Calculated properties

* octafluorocyclobutane adsorbed on bare β-Si3N4(0001), non-dissociative adsorption, θ = 0.67 nm⁻²: rev-vdW-DF2//r²SCAN+rVV10 (remark: not checked against measurements; the surface is metastable, as it has a lower form; at best metastable, as a reacted form is lower in r2SCAN+rVV10) adsorption energy (negative if bound) -0.43 eV
* bixbyite indium(III) oxide (space group #206), iridium dopant on an indium site (Ir_In), In sublattice position coordinated by 6 O atoms, mean separation 2.18 Å, total spin magnetization 3 μB (charge state +3), 2 μB (charge state +2): HSE06 + one-dimensional multiphonon theory (remark: from an extrapolated curve; other routes probably dominate; such values missed their lab check badly, and real capture can be far faster) direct multiphonon capture cross-section at 300 K (electron capture at charge +3) 3.7e-23 cm², direct multiphonon capture cross-section at 150 K (electron capture at charge +3) 4.2e-24 cm², direct multiphonon capture cross-section at 450 K (electron capture at charge +3) 5.4e-22 cm², direct multiphonon capture coefficient at 300 K (electron capture at charge +3) 9.3e-16 cm³/s, activation energy of the capture cross-section near 300 K (electron capture at charge +3) 0.14 eV
* gallium zinc oxide (amorphous, 1 Ga per 5 Zn), O atom (bonded to 1 Ga and 3 Zn; 2.49 Å from the defect) (the lower in coupling of 2 such) at an O vacancy holding one H (charge +1; as H on metal; the missing O was bonded to 5 Zn; nearest metals Zn at 1.9 Å, Zn at 2.3 Å, Zn at 2.3 Å, Zn at 2.4 Å and Zn at 2.7 Å): LAK on r²SCAN geometries (remark: such values missed their lab check; a learned potential made the glass) quadrupole coupling C_Q of ¹⁷O -3.43 MHz
* polar orthorhombic (Pca21) ZrO2 with Ba on 3.12% of the cation sites and Mo on 3.12% of the cation sites, stress-free, one quasi-random Zr30BaMoO64 cell, single domain, axis 1 the long one and 3 along the polarization as counted from fluorite: LDA (remark: not checked against measurements) elastic constant C44 81 GPa, elastic constant C55 84 GPa, elastic constant C66 117 GPa
* a free-standing (211) film of 5 cation layers cut from antipolar orthorhombic (Pbca) Hf0.5Zr0.5O2, indexed on a 10.0 × 5.2 × 5.1 Å cell, Hf and Zr in alternate planes, with 8 H2O taken up on each face per 90 Å² cell: r²SCAN+rVV10 (remark: not checked against measurements; some molecules are loosely bound and turn easily; sensitive to the arrangement of H) magnitude of the difference between its faces' vacuum levels 0.42 eV
* cubic yttria (space group #206), cobalt dopant on an yttrium site (Co_Y), charge +2, spin 3, on the Y site with 6 O at a mean 2.28 Å, about C1 symmetry, nucleus: O with 3 Y at 2.25 to 2.35 Å, 2.85 Å from the atom with the most spin: HSE06 (remark: a lower, rearranged state exists) net p spin on the atom (in its PAW sphere) 0.657 electrons
* 2×1-reconstructed Si(100) slab with both atoms of every dimer singly H-terminated, C atom (in C5H7CuO2; bonded to 3 H and C; one of 2 alike) of the adsorbed product of the step Si-H* + Cu(acac)2 → Si-Cu(acac)* + Hacac, surface coverage 0.85 nm⁻²: PBEsol ΔSCF on r²SCAN+rVV10 geometries (remark: not checked against measurements; the product may have lower forms) core-level C 1s binding-energy shift (relative to C bonded to 4 H in gaseous CH4) -1.19 eV
* single adatom of W on Cu(111) with one quarter of its top-layer sites taken by Ge: r²SCAN+rVV10 (remark: this method missed its lab check on metal adatoms; the adatom is metastable, as it's lower once it enters or rearranges the surface; functionals disagree on its spin; the added element's arrangement is assumed) adsorption energy from the free atom (negative if bound) -2.903 eV
* β-ZrF₄(100) with one added ZrF₄ unit, ligand transfer F* + Si(CH3)3(NMe2) → NMe2* + SiF(CH3)3, which hands NMe2 to the added Zr atom (originally bonded to 6 F), surface unit cell of 1.54 nm²: r²SCAN+rVV10 zero-point correction to the activation barrier (from the adsorbed state) -0.02 eV, zero-point correction to the transition-state energy (relative to the separated reactants) -0.01 eV, zero-point correction to the adsorption energy before reaction 0.02 eV, zero-point correction to the reaction energy (from the separated reactants to the separated products) 0.01 eV
* reaction Pt(CH3)3(Cp)* → Pt(CH3)3* + (Cp)* on Si-terminated PtSi(011) (axes b < a < c) precovered with 15.8 Si per nm², 1.58 nm² surface supercell: r²SCAN+rVV10//rev-vdW-DF2 (remark: the same calculation in rev-vdW-DF2 missed its lab check on clean surfaces' barriers; the search may have missed a lower arrangement of the layer; DFT didn't follow the whole path) activation barrier from the adsorbed reactant 0.50 eV, energy of the transition state relative to the gas-phase reactant -0.17 eV
* reaction Ni(CH2CHCH2)(Cp)* + H* → Ni(Cp)* + CH3CHCH2* on Al-terminated Ni2Al3(10-11): optB88-vdW//rev-vdW-DF2 (remark: the same calculation in rev-vdW-DF2 missed its lab check; only an estimate, as no saddle converged) activation barrier from the separately adsorbed reactants 1.14 eV
* Ni(001)/Pca2_1-Hf₀.₅Zr₀.₅O₂(001)/Ni(001) junction in short circuit, 4-cation-plane ordered-alloy film, fcc Ni electrodes strained to the film's in-plane lattice, abrupt monodomain model, P referenced to cubic fluorite, interface at the tail of P: r²SCAN+rVV10 (remark: not checked against measurements) areal density of contacts from the film's Zr to the electrode's Ni 11.4 per nm², shortest length of contacts from the film's Zr to the electrode's Ni 2.89 Å, mean length of contacts from the film's Zr to the electrode's Ni 3.24 Å
* aqueous conversion of [Ca(C2H3O2)(OH)(H2O)4] (distorted capped octahedral, singlet, ligand bound by 2 carboxyl O) to [Ca(C2H3O2)(OH)(H2O)5] (capped trigonal prismatic, singlet, ligand bound by 1 carboxyl O), balanced by liquid water; ligand, in any protonation state: acetate: r²SCAN-D4/SMD//B3LYP-D4 with no outer waters (remark: not checked against measurements) standard Gibbs energy change at 25 °C 1.4 kJ/mol
* SiCl4 adsorbed on Ni/Si-terminated NiSi(111) precovered with 0.6 iPr-dad per nm², 1.54 nm² cell, iPr-dad: 1,4-diisopropyl-1,4-diazabutadiene: r²SCAN+rVV10//rev-vdW-DF2 (remark: the same calculation in rev-vdW-DF2 missed its lab check on clean surfaces) adsorption energy (negative if bound) -0.52 eV
* solid Yb(C11H24N3)(C5H5)2 (C11H24N3 has SMILES CC(C)[N-]C(=NC(C)(C)C)NC(C)C), crystalline molecular solid, Pbca phase, Z = 8 per primitive cell: rev-vdW-DF2 mean Yb-N bond length 2.252 Å, mean Yb-C bond length 2.622 Å, shortest intermolecular C-H contact 2.69 Å, shortest intermolecular H-H contact 2.13 Å, shortest intermolecular C-C contact 3.49 Å
* transition state for the gas-phase protolysis reaction IrF₅I + HI → IrF₄I₂ + HF, quartet path, step 1 of 2: ωB97X-D3(BJ) Ir-F distance (bond that the reaction breaks) 2.07 Å, Ir-F Mayer bond order (bond that the reaction breaks) 0.33, H-I distance (bond that the reaction breaks) 1.61 Å, H-I Mayer bond order (bond that the reaction breaks) 0.95, Ir-I distance (bond that the reaction forms) 3.63 Å, Ir-I Mayer bond order (bond that the reaction forms) 0.00
* the reaction cyclo[CH(SiH2)CHCHCHCH]* → cyclo[CH(SiH)CHCHCHCH]* + H* on Si/Ti-terminated C54-TiSi2(131) (axes a < b < c): rev-vdW-DF2 (remark: not checked against measurements; an adsorbate has partly split) reaction energy (each species adsorbed separately) -0.13 eV
* La adatom on the Si-terminated LaSi₂(101) surface (ThSi₂ structure), topmost atoms moved to the most favorable positions found, as-cut periodicity retained: r²SCAN + transition-state theory with r²SCAN vibrations (remark: this method missed its lab check on pure metals' adatoms; its lowest form is La on Si's site plus Si adatom; a lower path may exist; uses lower magnetic states in which it wasn't relaxed; this form of the face wouldn't be stable in equilibrium) log10 of the defect's own diffusion coefficient in cm²/s at 300 °C (along [010]) -10.6, log10 of the surface mass-transport diffusivity δD in cm³/s at 100 °C (along [010], stoichiometric crystal) -38.3, log10 of the surface mass-transport diffusivity δD in cm³/s at 300 °C (along [010], stoichiometric crystal) -28.5, log10 of the surface mass-transport diffusivity δD in cm³/s at 400 °C (along [010], stoichiometric crystal) -25.8
* Si₃H₈(ads) → SiH₃SiH₂(ads) + SiH₃(ads) on CoSi₂(111) (Si termination, Cl precoverage 9.0 nm⁻²), 1.12 nm² surface supercell: RPBE//rev-vdW-DF2 (remark: not checked against measurements; the surface itself rearranges; the layer rearranges into a higher form than its reference, and a lower one may exist; an adsorbed state may be short-lived; may include a further rebuilding of the surface) reaction energy (each species adsorbed separately) 3.81 eV
* quartz-type germania, magnesium dopant on a germanium site (Mg_Ge), charge +2, spin 2, about C1 symmetry, nucleus: O with 1 Ge at 1.80 Å, with the most spin: DD-PBE0 on HSE06 geometries (remark: a lower, rearranged state exists; the ground state is unsure) isotropic ¹⁷O hyperfine coupling a -17.7 MHz, axial ¹⁷O hyperfine coupling b (A∥ = a + 2b) -33.7 MHz, quadrupole coupling eQVzz/h of ¹⁷O -14.8 MHz, net spin on the atom (in its Voronoi cell) 1.028 electrons
* Co(CH₂CHCH₂)(CO)₃* → Co(CH₂CHCH₂)(CO)₂* + CO* on the (100) face of CoSi, Co/Si-terminated, with 2.6 N(CH₃)₂ nm⁻² preadsorbed, 1.56 nm² surface supercell: r²SCAN+rVV10//rev-vdW-DF2 (remark: the same calculation in rev-vdW-DF2 missed its lab check on clean surfaces' barriers; an adsorbed state may be short-lived; the slab's lower magnetic state isn't used) activation barrier from the adsorbed reactant 0.31 eV
* Cu diffusion along the coincidence interface of Ru(0001) with Ti(0001), 16:13 surface cells in registry, relative rotation 13.9°, titanium strained by 2.2% and 2.2%: r2SCAN (remark: this method missed its lab check; an idealized interface; metastable, as the host can rebuild around the defect) energy of the Cu interstitial or interstitialcy above the most stable state of Cu there 0.28 eV
* one additional F atom incorporated in an amorphous Ru₇₂B₂₈ matrix, mean of the model structures: r²SCAN on a learned potential's geometries (remark: a learned potential made the glass) mean hop length along the easiest endless path 1.3 Å
* wurtzite AlN(0001) sandwiched between short-circuited Ru(0001) electrodes, 8 cation planes thick, hcp Ru strained to fit the film, abrupt single-domain model, with 1/3 N removed for each outermost cation at its top interface, polarized toward the top interface: PBEsol on r²SCAN+rVV10 geometries (remark: not checked against measurements; a band edge may be pinned at the Fermi level) out-of-plane electric field in the film (negative if it opposes the polarization) -12.6 MV/cm
* wurtzite aluminum nitride (space group #186), complex of a carbon dopant on a nitrogen site and a zinc dopant on an aluminum site (C_N–Zn_Al), q = -1, S = 1/2, approximately C_3v symmetry: r²SCAN on HSE06 geometries net spin on all the Al atoms 0.05 electrons, net spin on all the C atoms 0.58 electrons, net spin on all the N atoms 0.26 electrons, net spin on all the Zn atoms 0.11 electrons
* hexagonal boron nitride, magnesium dopant on a boron site (Mg_B), at the measured lattice, charge +1, spin 1, about C3v symmetry, nucleus: B with 3 N at 1.43 to 1.45 Å, 1.43 Å from the atom with the most spin, mean of 6 alike: HSE06 (remark: in a test radical the isotropic part was over 25% off the all-electron value) isotropic ¹¹B hyperfine coupling a -5.63 MHz, axial ¹¹B hyperfine coupling b (A∥ = a + 2b) 2.21 MHz
* indium zinc oxide (amorphous, 1 In per 3 Zn), Zn atom (bonded to 5 O; 3.98 Å from the defect) at an O vacancy with one H 2.2 Å away (charge -1; as H on metal; the missing O was bonded to 1 In and 3 Zn; the metals nearest to the vacant site are Zn at 1.6 Å, In at 1.9 Å, Zn at 2.1 Å, Zn at 2.2 Å and Zn at 3.2 Å): LAK on r²SCAN geometries (remark: such values missed their lab check; a learned potential made the glass; the structure isn't a minimum in HSE06; it may ionize in a larger cell; metals trap two of the electrons, and in HSE06 such forms are almost never as stable as charge +1) quadrupole coupling C_Q of ⁶⁷Zn 17.7 MHz
* CH₂OH adsorbed on Mo(110) with a precoverage of 2.9 (CH₃)₃CN nm⁻², 1.75 nm² surface supercell: optB88-vdW//rev-vdW-DF2 (remark: the same calculation in rev-vdW-DF2 missed its lab check on clean surfaces) formation energy (against CH4(g), H2O(g) and H2(g)) 0.73 eV
* gas-phase ion-pair formation e⁻ + Mg(SiMe3)2 → Mg(SiMe3)⁺ + SiMe3⁻ + e⁻: PBE0-D3(BJ)//ωB97X-D3(BJ) (remark: not checked against measurements) thermochemical threshold energy at 0 K 7.25 eV
* indium gallium oxide (amorphous, 3 In per 1 Ga), O atom (bonded to 4 In; 3.71 Å from the defect) at an O vacancy with one H 2.3 Å away (charge -1; as H on metal; the missing O was bonded to 3 In; the metals nearest to the vacant site are In at 1.3 Å, In at 2.0 Å, In at 2.5 Å, In at 3.7 Å and In at 3.8 Å): HSE06 on r²SCAN geometries (remark: such values missed their lab check; a learned potential made the glass; the structure isn't a minimum in HSE06; it may ionize in a larger cell; metals trap two of the electrons, and in HSE06 such forms are almost never as stable as charge +1) quadrupole coupling C_Q of ¹⁷O 3.45 MHz
* B-niobium(V) oxide (space group #15), nitrogen in an interstitial position (Nᵢ): r2SCAN (remark: the spin is unsure; a lower state may be missing; the guest may have taken a host atom's site) unpaired electrons (charge +5) 0.0
* bulk GaF3 (space group R-3c), etch reaction GaF3(s) + CO(g) → GaF3(CO)(g): HSE06-D3(BJ)//r²SCAN+rVV10 (remark: only r2SCAN+rVV10 has a lab check's verdict) overall reaction energy per atom removed 1.98 eV